Calculated properties

crystal & symmetry & case & theory & remark & result \\
\hline
cubic ordered Mg$_{0.75}$Zn$_{0.25}$Se & P$\bar{4}$3m, cubic & - & HSEsol & - & net magnetic moment 0.00 μB per atom \\
orthorhombic CuGePS & Pca2$_1$, orthorhombic & - & HSE & - & theoretical band gap 1.36 eV \\
Cs2AgYCl6 & Fm-3m & - & HSE & - & theoretical least direct gap 5.70 eV \\
SrMgCdP2 & P21/m & - & GGA-PBEsol & - & density 4.16 g/cm³; energy above competing phases 8 meV/atom \\
rhombohedral Ta$_3$Zn$_2$Bi$_3$O$_{14}$ & R$\bar{3}$m, rhombohedral & - & HSE & - & theoretical least direct gap 3.63 eV; density 8.97 g/cm³; energy above competing phases 72 meV/atom \\
orthorhombic Ca$_{12}$Si$_3$O$_{20}$H$_4$ & P2$_1$2$_1$2, orthorhombic & - & r²SCAN & - & formation energy -2.93 eV per atom \\
monoclinic Ni$_2$Mg$_7$CaO$_{10}$ & C2/m, monoclinic & - & r²SCAN & - & volume 9.7 Å³ per atom \\
hexagonal Au$_{11}$Pt$_4$Ba$_3$ (10$\bar{1}$0) surface & P$\bar{6}$2m, hexagonal & - & r²SCAN & - & work function 4.19 eV \\
TiVO4(OH) & Cc & (100) surface & r2SCAN+U+rVV10 & - & surface energy 0.63 J/m² \\
rhombohedral InNaS$_2$ & R$\bar{3}$m, rhombohedral & - & r²SCAN & - & density 3.99 g/cm³; energy above competing phases -72 meV/atom; cohesive energy 3.45 eV/atom \\
Na3Ge5TaO14 & P321 & - & r²SCAN & - & density 4.68 g/cm³; energy above competing phases 48 meV/atom; cohesive energy 5.12 eV/atom \\
trigonal ordered GaSb$_{0.25}$As$_{0.75}$ & P3m1, trigonal & - & r2SCAN+rVV10 & - & bulk modulus 68 GPa \\
cubic TiPdSrBaO$_6$ (100) surface & F$\bar{4}$3m, cubic & - & r²SCAN & may be polar & surface energy 1.23 J/m² \\
rhombohedral Nb$_3$TaLi$_4$O$_{12}$ & R3, rhombohedral & - & r²SCAN & - & net magnetic moment 0.00 μB per atom \\
alpha-tetraselenium tetranitride (110) surface & - & - & r2SCAN+rVV10 & - & surface energy 0.21 J/m² \\
cubic cesium aluminate & Fd$\bar{3}$m, cubic & - & r²SCAN & - & bulk modulus 102 GPa \\